r²SCAN+rVV10 predicts that Pnma FeB(110) on a P2$_{1}$/c ZrO$_{2}$(111) substrate has a shortest distance across the interface of 1.86 angstrom and an interface dipole of 0.30 eV.

r²SCAN+rVV10 gives double-layer Pt$_{2}$TlSe$_{3}$ a work of adhesion of 0.471 J/m^2, a k$_{s}$ of 36.1 GPa/nm and a vertical distance between the layers' facing surface atoms of 1.732 angstrom.

r²SCAN+rVV10 gives Fm$\bar{3}$m LiH(100) on a P4/nmm NaMgAs(001) substrate an interfacial work of separation of 0.33 J/m^2, a shortest distance across the interface of 2.49 angstrom and an interface dipole of 0.39 eV.

r²SCAN+rVV10 predicts that P4/nmm LaOBr(001) on Fm-3m Ag(100) (remark: carriers leaked into the film; this method missed its lab check) has an out-of-plane high-frequency dielectric constant of the film of 4.27.